Simulation summary

Calculations on Ba3ZrAl2O9 in P-3m1 with MS-B86bl yield a density of states within about 0.4 eV of the Fermi level of 0.719 states/eV per atom.

Calculations on tetragonal ScTi2InN in No. 123 with optPBE-vdW yield a density of states within about 0.4 eV of the Fermi level of 0.880 states/eV per atom.

With N12, we obtain for Lu2InSn3O6 in C2/m a density of states within about 0.4 eV of the Fermi level of 0.131 states/eV per atom.

Calculations on trigonal Al5InAs6 in No. 162 (-1% uniaxial strain along [1-100]) with PBEsol yield a density of states within about 0.4 eV of the Fermi level of 0.315 states/eV per atom, an energy relative to the unstrained cell of 0.324 meV/atom and a uniaxial stress, positive in tension of -0.661 GPa.

Calculations on Mg5CdPt4Au2 in I4/mmm (at 10 GPa) with r²SCAN+rVV10 yield a density of states within about 0.4 eV of the Fermi level of 0.218 states/eV per atom.

With LDA, we obtain for LaRuGe in P4/nmm a density of states within about 0.4 eV of the Fermi level of 0.713 states/eV per atom.

With LDA, we obtain for Ta3AlC2 MAX phase (at 8 GPa) a density of states within about 0.4 eV of the Fermi level of 0.178 states/eV per atom.

With PBEsol+D3(BJ), we obtain for orthorhombic Sr2MgCdAl8 in No. 71 a density of states within about 0.4 eV of the Fermi level of 0.475 states/eV per atom.